Simulation summary

| crystal | symmetry | system | functional | remark | result |
|---|---|---|---|---|---|
| gas-phase ion-pair formation e⁻ + SiEt(NMe2) → Si(NMe2)⁺ + C2H5⁻ + e⁻ | - | - | ωB97M-V//ωB97X-D3(BJ) | not checked against measurements | thermochemical threshold E<sub>th</sub>(0 K) 9.41 eV |
| amorphous In2O3 | - | In atom (bonded to 6 O; 3.75 Å from the defect) at an O vacancy (charge 0; the missing O was bonded to 3 In; nearest metals In at 1.5 Å, In at 2.0 Å, In at 2.3 Å, In at 3.4 Å and In at 3.6 Å) | r2SCAN meta-GGA | not checked against measurements; a learned potential made the glass; it may ionize in a larger cell; with the core hole its sign may differ | In 1s XPS binding energy shift (initial-state approximation) referenced to the mean of all In sites in the defect-free film -0.01 eV; In 1s binding energy shift in the initial-state approximation, relative to the same atom without the defect 0.11 eV |
| the aqueous cleavage of the Si-Si bond of Si(SiH3)(OH)2-SiH3 (a cluster model of silicon) by HF2⁻ | - | 3 further explicit waters, etchant at 1 mol/L, associative path | DLPNO-CCSD(T)/CBS//B3LYP-D4 plus ωB97M-V/SMD solvation | this method missed its lab check; the change with temperature is unreliable | log₁₀(k<sub>TST</sub>/s⁻¹) per bond (80 °C, [etchant] = 1 M) 2.8 |
| CH<sub>3</sub>O(ads) on Ru(10-15) | - | cell cross-section 1.35 nm^2 | rev-vdW-DF2 | at best metastable in rev-vdW-DF2; a forced packing, past saturation | Φ(θ = 12.6 nm⁻²) 3.40 eV; mean net charge per adsorbate from Bader analysis, coverage 12.6 per nm² -0.49 e |
| product complex of the gas-phase ligand exchange Cu(iPr-amd) + SiH2Cl2 → CuCl + SiH2ClN(C(CH3)(NCH(CH3)2))(CH(CH3)2) | - | singlet; iPr-amd: N,N'-diisopropylacetamidinate | r²SCAN-D4//ωB97X-D3(BJ) | not checked against measurements | H(298 K) − ΣH(free reactants, 298 K) -224.5 kJ mol⁻¹ |
| Ca adatom on free-standing DV-graphene with 4 rim C atoms exchanged for O | - | - | rev-vdW-DF2 on r²SCAN+rVV10 geometries | the same calculation in r2SCAN+rVV10 missed its lab check | maximum binding energy over all sites, relative to the free atom (positive = bound) 2.60 eV; E<sub>TS</sub> − E<sub>free</sub> atom for penetration through the sheet -0.94 eV; ΔE at the most stable site, relative to an adatom on the defect-free sheet -1.68 eV; energy at the top of the pass-through path measured from the adatom state on the pristine monolayer -0.03 eV |
| SiHCl<sub>3</sub> on dehydrated amorphous SiO<sub>2</sub> with strained, exposed Si and 1.4 free OH/nm² | - | coverage 0.69 per nm², reacted: split into SiCl3 (on O) and H (on Si), 1 Si-H bond opened | r²SCAN+rVV10 | this method missed its lab check; one small patch, and a learned potential made the glass; the surface is metastable, as it has a lower form; other products may be lower | energy of reactive adsorption from the gas phase, negative for exothermic adsorption -1.85 eV |
| rutile GeO2 | P42/mnm | Al on Ge's site, charge -1 | r2SCAN meta-GGA | - | average partial charge from Bader analysis of 6 oxygen atoms 1.9 Å away from the defect center -1.38 e; average partial charge from Bader analysis of 2 germanium atoms 2.8 Å away from the defect center 2.58 e; average partial charge from Bader analysis of 4 oxygen atoms 3.4 Å away from the defect center -1.29 e; average partial charge from Bader analysis of 3 germanium atoms 3.4 Å away from the defect center 2.58 e |